First-principles data

a-InGaZnO4 obtained at a quenching rate of 3 K ps⁻¹, Zn atom (with a share of the trapped electrons; neighbours O at 1.96, 2.21 and 2.31 Å; nearest metal Zn at 2.53 Å; 1.57 Å from the defect) at an O vacancy with one H 3.4 Å away (charge -1; as H on metal; the missing O was bonded to 2 Ga and 2 Zn; the metals nearest to the vacant site are Zn at 1.3 Å, Zn at 1.6 Å, Ga at 2.3 Å, In at 2.8 Å and Ga at 3.2 Å) / LAK ΔSCF on r2SCAN geometries (remark: not checked against measurements; a learned potential made the glass; it may ionize in a larger cell; metals trap two of the electrons, and in HSE06 such forms are almost never as stable as charge +1; without the cell's charged background, about 0.2 eV higher per unit of positive charge) / zinc 2p core-level binding energy minus its mean value in the film without defects: -0.23 eV
zinc-blende ZnS, N incorporated on the S sublattice, charge -1, atom: Zn with 1 N at 1.95 Å and 3 S at 2.42 Å, 2.0 Å from the defect / HSE06 ΔSCF on r2SCAN geometries (remark: such values missed their lab check, which had only other elements) / Zn 2p core-level shift relative to the perfect crystal: -0.89 eV
amorphous Al2O3 on amorphous InGaZn4O7, Zn atom (bonded to 2 O at 2.00 to 2.15 Å and 1 Al at 2.77 Å; 1.2 Å from the defect's centre; 0.6 Å into the amorphous InGaZn4O7 from the interface) at an O vacancy (charge 0; 0.1 Å into the amorphous Al2O3 from the interface) in a stack / r2SCAN ΔSCF on HSE06 geometries (remark: atoms' shifts narrowly missed their lab check; one small model of the interface; includes a wider rearrangement of the stack) / EB(Zn 2p, with defect) − EB(Zn 2p, same atom without defect): -0.15 eV
amorphous In-Zn-O with In:Zn = 1:3, Zn atom (neighbours O at 1.84, 1.86 and 1.95 Å; nearest metal Zn at 2.91 Å; 2.44 Å from the defect) at interstitial H (charge +1; as a hydroxyl; nearest metals Zn at 2.3 Å, Zn at 2.4 Å, In at 2.6 Å, In at 2.8 Å and In at 2.9 Å) / HSE06 ΔSCF on r2SCAN geometries (remark: not checked against measurements; a learned potential made the glass; without the cell's charged background, about 0.2 eV higher per unit of positive charge) / zinc 2p core-level binding energy minus its mean value in the film without defects: 0.83 eV
amorphous Ga-Zn-O with Ga:Zn = 1:5, Zn atom (with a share of the trapped electrons; neighbours O at 1.96, 1.98 and 2.23 Å; nearest metal Zn at 2.42 Å; 2.22 Å from the defect) at interstitial H (charge -1; as a hydroxyl; nearest metals Zn at 2.2 Å, Zn at 2.3 Å, Zn at 2.3 Å, Zn at 2.4 Å and Zn at 2.5 Å) / r2SCAN ΔSCF (remark: not checked against measurements; a learned potential made the glass; it may ionize in a larger cell; metals trap two of the electrons, and in HSE06 such forms are almost never as stable as charge +1; without the cell's charged background, about 0.2 eV higher per unit of positive charge) / zinc 2p core-level binding energy minus its mean value in the film without defects: -0.09 eV
a-InGaZnO (In:Ga:Zn = 1:2:1), Zn atom (neighbours O at 1.95, 1.96, 2.01 and 2.06 Å; nearest metal Zn at 3.00 Å), defect-free, melt-quenched sample 8 / LAK ΔSCF on r2SCAN geometries (remark: not checked against measurements; a learned potential made the glass) / zinc 2p core-level binding energy minus its mean value in the film without defects: 0.19 eV